Calculated properties

Task: estimate the HSE06 result for an O vacancy in amorphous In-Ga oxide (In:Ga = 2:1) (mean over 3 sites with 2 In + 2 Ga around the O site) (remark: a learned potential made the glass; probably too shallow; leaves out levels buried in the valence band; some of its traps are shallow in r2SCAN, and may ionise in a larger cell).
Answer: filled Kohn-Sham defect level relative to the conduction band minimum (charge 0) -1.42 eV

Q: What does ωB97M-V without VV10//ωB97X-D3(BJ) give for gaseous AsClBr2 (name: dibromochloroarsine) (remark: not checked against measurements)?
A: The mean static electronic polarizability is 13.5 Å³.

Q: What does ωB97M-V/SMD//B3LYP-D4 give for aqueous Si–N bond hydrolysis in the silicon nitride model cluster SiF3-NHSiH3 with assistance from H2PO4⁻ (extra explicit waters: 3, etchant: 1 M, mechanism: associative) (remark: this method missed its lab check)?
A: The electronic energy of the third intermediate relative to the separated reactants (adduct) is -105.3 kJ/mol, the electronic energy of the fourth transition state relative to the separated reactants (H transfer) is -100.6 kJ/mol, the electronic energy of the fourth intermediate relative to the separated reactants (adduct) is -118.4 kJ/mol, the electronic energy of the fifth transition state relative to the separated reactants (Si-O breaks) is -59.9 kJ/mol, the electronic energy of the fifth intermediate relative to the separated reactants (adduct) is -82.3 kJ/mol and the electronic energy of the sixth transition state relative to the separated reactants (Si-O forms) is -69.6 kJ/mol.

Q: What does r2SCAN+rVV10 give for the zinc-blende phase of AlN in which beryllium substitution for 6.25% of the cations is compensated by vacancies on 2.08% of the nitrogen sublattice (fully relaxed Al45Be3N47 supercell, one special quasi-random structure) (remark: not checked against measurements)?
A: The energy relative to the wurtzite phase is 27.6 meV per formula unit.

Q: What does HSE06 ΔSCF give for a Ge atom (bonded to 1 P at 2.36 Å, 2 Si at 2.38 Å and 1 Ge at 2.44 Å; bonded to the added P; 1.7 Å into the Si0.75Ge0.25 from the Si0.75Ge0.25/SiO2 interface at the channel's lower face) at a Si dangling bond (backed by two Ge and one O) with P in place of the Si (charge 0; 0.3 Å into the Si0.75Ge0.25 from the Si0.75Ge0.25/SiO2 interface at the channel's lower face) in a stack of HfO2/SiO2 on (001) Si0.75Ge0.25 coherently strained to silicon (remark: atoms' shifts narrowly missed their lab check; one small model of the interface; the alloy is an ordered stand-in)?
A: The core-level Ge 2p binding-energy shift (relative to the mean line inside the Si0.75Ge0.25 without the defect) is 0.07 eV.

Q: What does optB88-vdW//rev-vdW-DF2 give for the reaction Ir(Cp)* + O* → Ir* + cyclo[CH(O)CHCHCHCH]* on Ir(211) (remark: the same calculation in rev-vdW-DF2 missed its lab check; the saddle is only one stage's, and another may be higher; a much lower path may exist; DFT didn't follow the whole path)?
A: The activation barrier from the separately adsorbed reactants is 2.18 eV.

Task: estimate the rev-vdW-DF2 result for Si in place of one W atom in the top plane of the W(100) surface (remark: this method missed its lab check on pure metals).
Answer: substitution energy (Si taken from solid Si, W returned to solid W) -1.60 eV and segregation energy (from the like site 4.6 Å deep, negative if this site is favored) -2.48 eV

Task: estimate the r2SCAN ΔSCF on r2SCAN+rVV10 geometries result for an In atom (bonded to 3 C, and to O of the surface) of intact adsorbed InMe3 on hydroxylated α-Al2O3(0001) termination with 15.3 μ-OH/nm² (surface concentration Γ = 0.73 nm⁻²) (remark: its lab check passed, but had no case like this; its calibration, in a metal, may not carry over).
Answer: core-level In 3d5/2 binding energy (from the vacuum level of the adsorbate-free surface, calibrated to one measured line) 448.46 eV

Q: What does LAK on r2SCAN geometries give for an O atom (bonded to 1 Ga and 3 Zn at 1.92 to 2.28 Å) in In-Ga-Zn oxide (amorphous, 1:3:6 metal atomic ratio) (defect-free quenched configuration #2) (remark: such values missed their lab check; a learned potential made the glass; the sign means little, as η is near 1)?
A: The quadrupole coupling C_Q of ¹⁷O is 3.46 MHz.

Task: estimate the r2SCAN ΔSCF result for an added Al atom (bonded to 1 O at 1.95 Å and 8 W at 2.65 to 3.18 Å; in the electrode's outer plane) at Al on W's site (in the electrode's outer plane) in a stack of a-Al2O3 between two W(110) contacts (6.2 extra O/nm²) (remark: atoms' shifts narrowly missed their lab check; one small model of the interface; the stack has a lower, rebuilt form; includes a wider rearrangement of the stack; the oxide's binding energies are probably too high).
Answer: core-level Al 2p binding energy (from the Fermi level, calibrated to one measured line) 72.84 eV

Task: estimate the rev-vdW-DF2 result for pseudomorphic Ir on monolayer MoS2 (remark: the same calculation in r2SCAN+rVV10 missed its lab check on wetting).
Answer: energy per atom to add monolayer 1 from the unstrained bulk metal (negative if it wets) 2.80 eV, energy per atom to add monolayer 2 from the unstrained bulk metal 0.71 eV, energy per atom to add monolayer 3 from the unstrained bulk metal 0.65 eV, change in surface energy from the first monolayer, against the bulk metal 5.16 J/m² and binding energy per atom of the first monolayer against free atoms (positive if bound) 4.91 eV

Task: estimate the optB88-vdW//rev-vdW-DF2 result for SiC adsorbed on the Al/Ni-terminated NiAl(110) surface (remark: the same calculation in rev-vdW-DF2 missed its lab check).
Answer: formation energy (against CH4(g), SiH4(g) and H2(g)) 2.17 eV

Task: estimate the ωB97M-V/C-PCM//B3LYP-D4 result for the process CH3C(O)OOH + SiH(OH)(SiH3)(SnH3) → CH3COOH + Si(OH)2(SiH3)(SnH3) in the aqueous phase (1 M undissociated species in pure water, implicit solvent only) (remark: checked against only a few measurements).
Answer: Gibbs energy of reaction at 25 °C -430.7 kJ/mol

Q: What does optB88-vdW//rev-vdW-DF2 give for the reaction NH3* + Br* → NH2* + HBr* on Al-terminated γ-TiAl(110) (remark: not checked against measurements)?
A: The reaction energy (each species adsorbed separately) is 1.00 eV.

Task: estimate the LAK on r2SCAN geometries result for an O atom (bonded to 2 Ga and 1 Zn; 3.31 Å from the defect) at an O vacancy (charge 0; the missing O was bonded to 2 In and 1 Zn; nearest metals In at 1.6 Å, In at 1.7 Å, Zn at 2.2 Å, Ga at 3.2 Å and Zn at 3.3 Å) in amorphous InGaZnO4 of low density (5.24 g/cm³) (remark: such values missed their lab check; a learned potential made the glass).
Answer: quadrupole coupling C_Q of ¹⁷O 4.47 MHz

Q: What does RPBE//rev-vdW-DF2 give for the reaction Mo(CH2CHCH2)4* + O* → Mo(CH2CHCH2)3(CH2CHCH)* + OH* on Mo(110)?
A: The activation barrier from the separately adsorbed reactants is 1.51 eV.

Task: estimate the HSE06 result for silicon on the niobium site in B-niobia (remark: the host's gap is unsure; not checked against measurements).
Answer: transition level above valence band (+3/-1) 1.78 eV and transition level below conduction band (+3/-1) 2.39 eV

Task: estimate the transition-state theory on optB88-vdW//r2SCAN+rVV10 result for the reaction Hf(NMe2)4 → Hf(NMe2)3* + NMe2* (Hf(NMe2)4 = tetrakis(dimethylamido)hafnium) at a full inhibitor layer of butanal (bound by butanal → C4H7O* + ½ H2; 3.8 per nm²) on clean Ru(0001) (cell footprint 1.57 nm², gas pressure set to 10 Pa) (remark: not checked against measurements; the inhibitors move aside, over an unknown barrier; with estimated vibrations).
Answer: log10 of the rate constant of the reaction from the adsorbed state in s⁻¹ (250 °C) -14.0

Task: estimate the B2GP-PLYP-D3(BJ)//ωB97X-D3(BJ) result for the gas-phase dissociative ionization e⁻ + HfCl3(OCH2CF3) → HfCl3 + OCH2CF3⁺ (rearranged) + 2 e⁻ (remark: not checked against measurements).
Answer: thermochemical threshold energy at 0 K 13.29 eV

Task: estimate the transition-state theory on RPBE//r2SCAN+rVV10 result for the etch step (*Ge)2(*GeCl)SiCl + HCl(g) → (*Ge)2SiCl2 + *GeHCl (HCl breaking the Si-Ge dimer bond) on Si0.5Ge0.5(100)-(2×1), with one Cl on each dimer atom (at the Si that starts bonded to Cl at 2.04, Ge at 2.38, Ge at 2.39 and Ge at 2.46 Å, whose 2.46 Å bond breaks, 1.22 nm² cell) (remark: r2SCAN+rVV10 missed its lab check on barriers; one random arrangement of the alloy).
Answer: log10 of the rate of crossing the barrier in s⁻¹ (from the gas at 1 Torr, per free site, 25 °C) -34.5, log10 of the rate of crossing the barrier in s⁻¹ (from the gas at 1 Torr, per free site, 250 °C) -18.4 and log10 of the rate of crossing the barrier in s⁻¹ (from the gas at 1 Torr, per free site, 600 °C) -9.7

Q: What does rev-vdW-DF2 give for splitting of chemisorbed CCN into adsorbed CN and adsorbed C on C54-TiSi2(111) terminated by Si (remark: this method missed its lab check; the surface itself rearranges)?
A: The activation barrier from the adsorbed reactant is 0.96 eV.

Task: estimate the HSE06 on r2SCAN+rVV10 geometries result for strontium and titanium co-doped GaN, hexagonal BN-like polymorph with planarity enforced, 12.5% and 12.5% of cation sites respectively (fully relaxed Ga36Sr6Ti6N48 supercell, one special quasi-random structure) (remark: not checked against measurements).
Answer: energy relative to the wurtzite phase 359.5 meV per formula unit

Q: What does PBE0-D3(BJ) give for the gas-phase reaction SnH3F → SnH3 + F?
A: The bond dissociation enthalpy at 298 K is 476.5 kJ/mol and the reaction entropy at 298 K and 1 bar is 134 J/(mol K).

Task: estimate the HSE06 result for wurtzite-type ZnO with sodium substituted on 8.33% and gallium on 8.33% of the cation sites (fully relaxed Zn40Na4Ga4O48 supercell, one special quasi-random structure) (remark: this method missed its lab check).
Answer: calculated band gap (counting any defect levels) 2.28 eV

Task: estimate the ωB97M-V//ωB97X-D3(BJ) result for the dipolar dissociation (DD) channel e⁻ + AlHF2 → H⁻ + [AlF2]⁺ + e⁻ (gas phase) (remark: not checked against measurements).
Answer: thermochemical threshold energy at 0 K 11.51 eV

Task: estimate the HSE06 on r2SCAN geometries result for a Ga atom (bonded to 4 O; 2.84 Å from the defect) at interstitial H (charge +1; as a hydroxyl; nearest metals Ga at 2.4 Å, Zn at 2.5 Å, Ga at 2.7 Å, Ga at 2.8 Å and Zn at 2.8 Å) in amorphous oxide of Ga and Zn in the atomic ratio 2:1 (remark: such values missed their lab check; a learned potential made the glass).
Answer: quadrupole coupling C_Q of ⁷¹Ga -22.5 MHz

Q: What does HSE06 + Boltzmann transport with a constant mean free path give for monoclinic Au2BaSb2 in P21/m (crystal structure from r2SCAN, cell edges b, a, c in order of increasing length) (remark: not checked against measurements; without dispersion, so weakly bound layers or chains may lie too far apart)?
A: The transverse orbital magnetoresistance Δρ/ρ (averaged over three axes, with field times mean free path at 100 T nm) is 3.1 %, the transverse orbital magnetoresistance Δρ/ρ (averaged over three axes, with field times mean free path at 1000 T nm) is 78 %, the longitudinal orbital magnetoresistance Δρ/ρ (averaged over three axes, with field times mean free path at 100 T nm) is 1.1 % and the longitudinal orbital magnetoresistance Δρ/ρ (averaged over three axes, with field times mean free path at 1000 T nm) is 24 %.

Task: estimate the rev-vdW-DF2 result for an ordered monolayer of the thiol C12H26S (R-SH → RS* + ½ H2, R = dodecyl) on bare Cu(111) (5.21 molecules per nm², 2 per cell) (remark: this kind of calculation missed its lab check; without the metal adatoms that real thiolates bind; such tilts were far too large).
Answer: mean tilt of the tails from the surface normal 32 degrees

Task: estimate the harmonic transition-state theory on optB88-vdW//rev-vdW-DF2 result for the reaction N2* → 2 N* on Si-terminated tetragonal MoSi2(112) precovered with 16.9 Si per nm² (1.24 nm² cell) (remark: the same calculation in rev-vdW-DF2 missed its lab check on clean surfaces' barriers; the layer has a lower arrangement that the search missed; the surface itself rearranges; counts from the reactant's rearranged layer).
Answer: log10 of the reaction probability per collision from the gas (300 °C) -7.1

Q: What does B2GP-PLYP-D3(BJ)//ωB97X-D3(BJ) give for the gas-phase dissociation TaCl5(thf) → TaCl4(thf) + Cl (thf: tetrahydrofuran) (remark: not checked against measurements)?
A: The bond dissociation energy at 0 K is 3.81 eV.

Task: estimate the rev-vdW-DF2 result for C2* decomposition to 2 C* over RhAl(110) with mixed Al–Rh termination (remark: this method missed its lab check; only an estimate, as no saddle converged).
Answer: activation barrier from the adsorbed reactant 2.81 eV

Q: What does r²SCAN give for interstitial Cl in amorphous In-Ga-Zn oxide (In:Ga:Zn = 2:2:1) (charge -1, as a chloride ion, with Cl bonded to In at 2.61 Å, In at 2.62 Å, In at 2.90 Å) (remark: a learned potential made the glass)?
A: The highest harmonic wavenumber of the defect's atoms, with the host held is 276 cm-1 and the Bader charge of that Cl is -0.69 e.